Simulation summary

Compound  Space group  Case  Theory  Remark  Result
AlNi3  Pm-3m, cubic  O atoms randomly occupying interstitial sites, defect-to-lattice-site ratio 5.8:100, initial spin moments aligned parallel, no thermal displacements, directional average  LDA + Kubo-Greenwood on PBEsol geometries  not checked against measurements; any ferromagnetism of this host is weak, and may not be real  spin-up residual resistivity (spin parallel to the initial moments) 240 micro-ohm cm; residual resistivity ρ_↓ of the spin channel antiparallel to the initial magnetic moments 210 micro-ohm cm
hydroxylated α-Al2O3(0001), with 15.3 bridging OH per nm²  -  reaction O-H* + (O)2GaMe* → (O)3Ga* + CH4 (later ligand exchange; following O-H* + GaMe3 → O-GaMe2* + CH4 and then O-H* + O-GaMe2* → (O)2GaMe* + CH4; the grafted Ga is bonded to two O and one OH of the surface), 1.37 nm² cell  r2SCAN+rVV10  charges from the smooth valence density  Bader charge on the reacting O atom in the transition state -1.44 e; Bader charge on the reacting H atom in the transition state 0.44 e; Bader charge on the reacting Ga atom in the transition state 1.83 e; Bader charge on the reacting C atom in the transition state -0.41 e
atomic Al adsorbed on Al-terminated Al3Ta(110) precovered with 17.2 Al per nm²  -  slab area 1.4 × 10⁻¹⁴ cm² per cell  optB88-vdW//rev-vdW-DF2  the same calculation in rev-vdW-DF2 missed its lab check on clean surfaces  formation energy referenced to solid Al 0.39 eV; change in adsorption energy relative to the clean surface (positive = weaker binding) 0.17 eV
ZnSe  -  substitutional Ge impurity at the Zn site, defect conc. 1E20/cm³, charge 0  HSE06 (partly with r2SCAN force constants) + T-matrix and Boltzmann transport  the same calculation in r2SCAN missed its lab check; from a small supercell, whose images affect the defect strongly  κ_L (300 K, boundary MFP 20 nm) 3.35 W/m·K; κ_L (300 K, boundary MFP 100 nm) 5.59 W/m·K; κ_L (300 K, boundary MFP 1000 nm) 7.88 W/m·K
GaP  -  substitutional Ru impurity at the Ga site, charge -1, spin 1, about C3v symmetry, nucleus: P with 4 Ga at 2.36 to 2.38 Å, 5.98 Å from the atom with the most spin, mean of 3 alike  PBEsol on HSE06 geometries  the ground state is unsure  net spin within the atom's Voronoi cell 0.010 electrons
TaKO3  Pm-3m, cubic  cubic perovskite phase, loaded in tension along [100] under uniaxial-stress conditions  RPBE  not checked against measurements; in r2SCAN an instability sets in before the peak  engineering tensile strain at peak stress 22.5 %
HfSiO4  I41/amd, tetragonal  missing O atom next to a substitutional B impurity at the Si site, charge +1, Cs symmetry, local vibrational mode: the 2nd highest of 3  DFT-r2SCAN  its lab check passed, but had no case like this; may lie within the host's longitudinal optical band  harmonic vibrational wavenumber 1158 cm-1; harmonic vibrational frequency with the defect's ¹¹B replaced by ¹⁰B 1193 cm-1
diamond-cubic Ge  Fd-3m  interstitial Fe, at the measured lattice, charge +1, spin 3/2, about C3v symmetry, nucleus: Ge with 4 Ge at 2.43 to 2.49 Å and 1 Fe at 2.57 Å, 2.57 Å from the atom with the most spin  DFT-HSE06  -  net spin within the atom's Voronoi cell -0.004 electrons; N_s↑ − N_s↓ in the atom's PAW sphere -0.001 electrons; l = 1 component of the spin population in the atom's PAW sphere -0.005 electrons; d-projected spin magnetization within the atom's PAW sphere 0.003 electrons
bond-breaking step that turns adsorbed CH3CHCH3 into adsorbed CH3CHCH2 plus hydrogen adatom on N/Ti-terminated TiN(100)  -  -  rev-vdW-DF2  not checked against measurements  reaction energy with each species adsorbed separately 0.74 eV
solid Y(C17H29)2(BH4) (C17H29 has SMILES CC(C)(C)c1cc(C(C)(C)C)[c-](C(C)(C)C)c1)  -  hypothetical C2/c molecular crystal with 2 formula units in the primitive cell, packing taken from the Tm analog  r2SCAN-D4//rev-vdW-DF2  the same calculation in rev-vdW-DF2 missed its lab check on differences between like compounds  electronic energy change on sublimation (no vibrational terms) 135.1 kJ/mol; ΔH_sub(298 K) estimated as ΔE_static − 2RT 130.1 kJ/mol; D4 dispersion contribution to the static sublimation energy 104.7 kJ/mol
gaseous Zr(NMe2)(OH)3  -  name: (dimethylamido)trihydroxozirconium  G0W0@ωB97X-D3(BJ)//ωB97X-D3(BJ)  not checked against measurements  E_B of occupied level 13 (numbered from the HOMO, degenerate levels grouped) 16.1 eV; E_B of occupied level 14 (numbered from the HOMO, degenerate levels grouped) 16.5 eV; E_B of occupied level 15 (numbered from the HOMO, degenerate levels grouped) 19.7 eV; E_B of occupied level 16 (numbered from the HOMO, degenerate levels grouped) 22.7 eV; E_B of occupied level 17 (numbered from the HOMO, degenerate levels grouped) 26.9 eV; E_B of occupied level 18 (numbered from the HOMO, degenerate levels grouped) 29.6 eV
P3̅m1 HfS2 with As at 1.7×10²¹ cm⁻³ on 5.56% of S sites  -  layered bulk, neutral dopants in a periodic supercell, undoped r2SCAN+rVV10 lattice parameters, without SOC  LAK on r2SCAN+rVV10 geometries  not checked against measurements  computed energy gap of the pure host crystal 1.619 eV